formula  symmetry  theory  magnetic moment per atom [μB/atom]
RbKSe  F-43m  r2SCAN+rVV10  0.00
MnCl₂  P1̄  r2SCAN+U  1.11
La₂CuCrO₆  R3̄  r2SCAN+rVV10  0.10
Se₁₁Br₂  C2  r2SCAN+rVV10  0.00